According to r²SCAN, Au substituting for Ag in MgLaAg2 (space group P63/mmc) (1 in 16) has a unit cell dimension a of 4.849 Å, a c lattice constant of 9.421 Å, an average distance from the dopant site to its 11 nearest neighbors of 3.100 Å and a relative variation of the volume per atom of -0.168 %.